formula, space group, system, method, remark, γ_surf [J/m^2]
Pr2NiSb2 (101), No. 122, nonmagnetic calculation, r2SCAN+rVV10, -, 1.10
CdSn2As2, R-3m, (01-18) surface, r2SCAN+rVV10, -, 0.62
Tl5Bi3O (103), No. 140, -, r2SCAN+rVV10, perhaps lowered by a distortion, 0.31
WC-type TaN (11-20), -, -, DFT (r2SCAN), -, 3.48
CoGe3As6 (0001), No. 162, nonmagnetic calculation, DFT (r2SCAN), -, 0.09
CaTe (11-24), No. 194, -, r2SCAN+rVV10, -, 0.66
Sc2InN (0001), No. 194, -, DFT (r2SCAN), -, 1.61
CaIn2O4 (100), No. 227, -, DFT (r2SCAN), -, 1.06
La3CSb (100), No. 127, -, DFT (r2SCAN), -, 0.71
LaNd3Ag4Cl16 (120), No. 81, -, r2SCAN+rVV10, -, 0.42
CuAl3PN5 (101), No. 4, -, DFT (r2SCAN), -, 1.82
Tb4MgNi, F-43m, "(111) surface, no spin", DFT (r2SCAN), -, 1.04